Formula & Symmetry & System & Theory & Remark & Result \\
\hline
initially bare Ge(100), with buckled dimers (p(2×2)), after adsorbing 6.3 HCl per nm² & - & removal of one surface atom as GeH2Cl(g), 1.28 nm² cell & RPBE//r²SCAN+rVV10 & not checked against measurements; a rebuilt layer, which a real surface needn't reach; an upper bound & lowest removal energy found among the sites, with any ligands supplied by the surface 2.03 eV \\
AlN & - & $\mathrm{C_{N}}$-$\mathrm{S_{N}}$ associate, q = +1, S = 1/2, approximate Cs symmetry & HSE & - & spin population summed over all Al atoms 0.14 electrons; spin population summed over all C atoms 0.64 electrons; spin population summed over all N atoms 0.15 electrons; spin population summed over all S atoms 0.07 electrons \\
Sn atom inserted into amorphous La$_2$O$_3$ & - & charge q = +3, E$_F$ − E$_{VBM}$ = E$_g$/2, mean of the per-cell minimum-energy sites & r²SCAN+rVV10 on r²SCAN geometries & not checked against measurements; a learned potential made the glass; an electronic state is unsure; the glass settled further in some cells & incorporation energy with respect to bulk Sn 0.25 eV; E$_{sol}$ vs. isolated Sn atom -3.14 eV \\
α-cristobalite SiO2(101) with 4.9 single silanols per nm² & - & etch step (*O)SiF2(CH3) + HCl(g) → *OH + SiClF2(CH3)(g) (HCl breaking the last Si-O back bond), 1.63 nm² cell & r²SCAN+rVV10 & - & Δμ per cell along the outward normal (final minus initial surface, any gaseous product removed) -0.14 e Å \\
Si$_{0.5}$Ge$_{0.5}$(100) passivated with OH on the Si end and H on the Ge end of every dimer, switching sides from one dimer to the next in the row & - & Ru atom (bonded to 4 O) of intact adsorbed RuO4, surface concentration Γ = 0.82 nm⁻² & r²SCAN ΔSCF on r²SCAN+rVV10 geometries & its lab check passed, but had no case like this; one random arrangement of the alloy; its calibration, in a metal, may not carry over; at best metastable, as a reacted form is lower; a bond of the surface opens; less sure, as electrons probably drifted into a level that the hole pulls down; functionals disagree widely; less sure for a transition metal in a compound & Ru 3d5/2 core ionization energy (relative to the vacuum level of the surface with no adsorbate, calibrated using one experimental peak) 288.69 eV \\
Ni$_2$Si & No. 62 & interstitial Pt ($\mathrm{Pt_{i}}$) diffusion, lattice parameters b < a < c & r²SCAN & - & QTAIM (Bader) net atomic charge of Pt at the saddle point -1.58 e; transition-state platinum magnetic moment 0 μ_B; defect relaxation volume in the saddle-point configuration 28.2 Å3; d$_{min}$(Pt-Si) at the TS 2.19 Å; d$_{min}$(Pt-Ni) at the TS 2.26 Å \\
amorphous Ga-Zn-O with Ga:Zn = 2:1 & - & O atom (of a hydroxyl; neighbours Ga at 1.91 Å (which has 5 O), Zn at 1.93 Å (4 O); H at 0.984 Å; 0.98 Å from the defect) at interstitial H (charge +1; as a hydroxyl; nearest metals Ga at 2.4 Å, Ga at 2.5 Å, Zn at 2.5 Å, Ga at 2.6 Å and Ga at 3.4 Å) & HSE06 ΔSCF on r²SCAN geometries & a learned potential made the glass; includes a lasting rearrangement of the glass; without the cell's charged background, about 0.2 eV higher per unit of positive charge & O 1s core-level shift (CLS) from the mean O binding energy in the pristine film 0.48 eV \\
formation of SiH$_2$N(CH$_3$)$_2$* and H* from SiH$_3$N(CH$_3$)$_2$* on the Ni/Si-terminated NiSi(111) slab with N(CH$_3$)$_2$ preadsorbed at a surface density of 3.5 nm⁻² & - & slab area 1.16 × 10⁻¹⁴ cm² per cell & harmonic transition-state theory on RPBE//rev-vdW-DF2 & an adsorbed state may be short-lived; the barrier may be far too high, as the path may not begin at the reactant's lowest pose; getting through the layer probably has a higher barrier; may be too fast, as any rise to the separated fragments isn't counted; the reactant is unbound in this method, so this means little & base-10 logarithm of the forward reaction rate constant in s⁻¹ at 200 °C -3.6; base-10 logarithm of the forward reaction rate constant in s⁻¹ at 300 °C -1.1; base-10 logarithm of the forward reaction rate constant in s⁻¹ at 400 °C 0.7 \\
amorphous In-Ga-O with In:Ga = 1:2 & - & O atom (neighbours Ga at 1.82 Å (which has 4 O), Ga at 1.83 Å (4 O), In at 2.32 Å (5 O); 3.37 Å from the defect) at an O vacancy holding one H (charge +1; as H on metal; the missing O was bonded to 1 In and 2 Ga; nearest metals Ga at 1.9 Å, In at 2.2 Å, Ga at 2.3 Å, Ga at 3.1 Å and Ga at 3.7 Å) & HSE06 on r²SCAN geometries & such values missed their lab check; a learned potential made the glass & oxygen-17 quadrupolar coupling C_Q 5.13 MHz; asymmetry η$_Q$ of the quadrupole coupling tensor 0.39 \\
O-vacancy defect close to the Al$_2$O$_3$-on-InP(001) interface (InP termination: In) & - & 0.1 Å into the amorphous Al2O3 from interface 1, the upper cation-terminated (001) face of InP against Al2O3, at a site bonded to 1 Al + 2 In & HISS & one site in one model; includes a wider rearrangement of the stack; not converged with the cell's size; a lower structure may be missing; the same calculation in HSE06 missed its lab check & effective U for charge state +1 -0.38 eV \\
baddeleyite-type HfO$_2$ & - & $\mathrm{Ba_{Hf}}$-$\mathrm{Ti_{Hf}}$ associate, charge -1, spin 1/2, about C1 symmetry, nucleus: O with 1 Ti at 1.85 Å, 1 O at 2.04 Å, 1 Hf at 2.12 Å and 1 Ba at 2.51 Å, 2.04 Å from the atom with the most spin & HSE & this charge is never the stable one & principal component of A(¹⁷O) with the smallest absolute value -15.2 MHz; intermediate-magnitude principal value of the ¹⁷O hyperfine tensor -16.6 MHz; largest-magnitude principal value of the ¹⁷O hyperfine tensor -194 MHz; core-polarisation term of the isotropic ¹⁷O HFCC 51.5 MHz \\
ZB ZnO containing 25% lithium and 25% indium (cation basis) & - & fully relaxed, single Zn$_{24}$Li$_{12}$In$_{12}$O$_{48}$ SQS & r²SCAN+rVV10 & - & mean Bader net atomic charge on zinc 1.26 e; mean Bader net atomic charge on indium 1.80 e; mean Bader net atomic charge on lithium 0.89 e; mean Bader net atomic charge on oxygen -1.30 e \\
gas-phase oxidative addition Mo(EtCp)2 + HCl → MoH(EtCp)2Cl & - & - & ωB97X-D3(BJ) & - & Hirshfeld charge of the molybdenum atom in the product 0.43 e \\
hexagonal La$_2$O$_3$ & - & point defect $\mathrm{Sb_{La}}$, M$_{tot}$ = 1 μ_B at q = +1, M$_{tot}$ = 0 μ_B at q = 0 & DD-r²SCAN & one charge is never the lowest (negative U); such values missed their lab check & photoluminescence linewidth at 0 K for recombination of a conduction-band electron with the defect in charge state +1 0.55 eV \\
bare Co(0001) surface & - & Ge atom (in GeH3; bonded to 3 H, and to 3 Co of the surface) of the adsorbed product of the step GeH4 → GeH3* + H*, surface concentration Γ = 1.19 nm⁻² & r²SCAN on r²SCAN+rVV10 geometries & the product may have lower forms & ground-state q$_{Bader}$(Ge) 0.75 e; Bader charge on Ge in the core-hole state, including the charge of the hole 0.56 e; adsorbate's uptake of Bader electrons in response to core ionisation (overstates the charge transfer) 0.89 \\
reaction NiCp(NO)* → Ni(cyclo[CCHCHCHCH])(NO)* + H* on Si-terminated NiSi2(111) precovered with 7.8 Cl per nm² & - & slab area 1.15 × 10⁻¹⁴ cm² per cell & RPBE//rev-vdW-DF2 & the surface itself rearranges; the layer rearranges into a higher form than its reference, and a lower one may exist; it binds differently on the clean surface & transition-state energy relative to that on the clean surface, both referenced to the gas phase 2.63 eV \\
intermediate minimum on the potential energy surface for the gas-phase ligand exchange TiF$_4$ + TiCl$_4$ → TiClF$_3$ + TiCl$_3$F & - & spin singlet, original and newly formed bonds coexisting & ωB97X-D3(BJ) & - & Ti-F internuclear distance for the bond broken in going from reactants to products 2.14 Å; Mayer bond order of the Ti–F bond broken in the reaction 0.25; Ti-Cl internuclear distance for the bond broken in going from reactants to products 2.65 Å; Mayer bond order of the Ti–Cl bond broken in the reaction 0.39; Ti–Cl separation for the bond created by the reaction 2.30 Å; Ti-Cl Mayer bond order (bond formed by the reaction) 0.77 \\
gas-phase ligand exchange Cu(iPr-amd) + SiH2Cl2 → CuH + SiHCl2N(C(CH3)(NCH(CH3)2))(CH(CH3)2) & - & iPr-amd: N,N'-diisopropylacetamidinate & ωB97X-D3(BJ) & - & reaction entropy ΔS$_r$ (298 K, 1 bar) -37.1 J/(mol K); ΔZPE_rxn -2.7 kJ/mol \\
the reaction Al(CH3CH(CH2)CH3)(hfac)* → Al(hfac)* + CH3CH(CH2)CH3* on Al/Cu-terminated η2-CuAl(001) (axes b < c < a) & - & hfac: hexafluoroacetylacetonate & rev-vdW-DF2 & - & aluminum-carbon distance in the activated complex (bond being broken) 2.92 Å; TS imaginary mode frequency with a frozen slab (absolute value) 79 cm^-1; total net Bader charge of the adsorbed species in the TS geometry -1.71 e; ZPE correction to E$_a$,fwd -0.05 eV \\
amorphous In-Zn oxide (In:Zn = 2:1) & - & O atom (neighbours Zn at 2.07 Å (which has 4 O), In at 2.14 Å (6 O), In at 2.18 Å (5 O), In at 2.25 Å (5 O)), defect-free, quenched sample 3, 1 eV broadening, energy scale calibrated to ZnO's measured peak & r²SCAN with half a core hole & such values missed their lab check; a learned potential made the glass & O K-edge absorption threshold (taken at a cross-section of 0.25 Mb) 531.38 eV; O K-edge XAS intensity-weighted average energy (IWAE, 528–548 eV) 538.48 eV; position of the 1st of 3 absorption peaks at the O K edge 533.6 eV; hν at the 2nd of 3 O K-edge absorption maxima 541.1 eV; O K-edge XANES peak position (peak 3 of 3) 544.1 eV \\
β-Ga$_2$O$_3$ & - & $\mathrm{Ge_{Ga}}$-$\mathrm{O_{i}}$ associate, charge 0, spin 1/2, on the Ga site with 4 O at a mean 1.84 Å, about C1 symmetry, nucleus: Ga with 4 O at 1.83 to 1.86 Å, 2.64 Å from the atom with the most spin & PBEsol on HSE06 geometries & this charge is never the stable one; the isotropic part lacks core polarization & A$_{iso}$(⁶⁹Ga) -34.6 MHz; ⁶⁹Ga anisotropic hyperfine parameter b (A∥ = a + 2b) -0.54 MHz \\
(0001)-oriented α-Al$_2$O$_3$ with its surface hydroxylated to 15.3 bridging OH per nm² & - & C atom (in a molecule with no bond to the surface; bonded to 2 H, N and C; one of 2 alike) of intact adsorbed trimethyl(pyrrolidino)silane, surface concentration Γ = 0.73 nm⁻² & PBEsol ΔSCF on r²SCAN+rVV10 geometries & its lab check passed, but had no case like this & C 1s core ionization energy (relative to the vacuum level of the surface with no adsorbate, calibrated using one experimental peak) 290.13 eV \\
BCl$_3$ on the SrO-terminated, hydroxylated tetragonal SrTiO$_3$(001) surface (3.3 nm⁻² OH bridging two Sr atoms, 3.3 nm⁻² lattice OH) & - & coverage 0.83 per nm², reacted: split into BCl2 (on O and Sr) and Cl (on Sr), 1 B-Cl bond opened & r²SCAN+rVV10 & not checked against measurements; the real surface's reconstruction is left out; the surface is metastable, as it has a lower form; other products may be lower & adsorption energy of the reacted state relative to the gas-phase molecule (negative if exothermic) -3.47 eV \\
W & No. 229 & suspended (110)-oriented film, 1.12 nm in thickness,, 5 atomic layers thick, top surface covered by an ordered oxygen overlayer at 7 atoms nm⁻², T = 300 K, current ∥ [1-1-1] & PBEsol + non-self-consistent spin-orbit coupling on rescaled r²SCAN geometries & not checked against measurements & Sharvin conductance per unit width 11.8 G₀/nm; ballistic conductance normalised to cross-sectional area 0.821 ×10¹⁵ S/m²; area-normalized ballistic conductance relative to bulk 0.945; conductivity relative to bulk at the same constant relaxation time 0.620; fraction of the adsorbate-free film's ballistic conductance along the same lattice direction 0.732 \\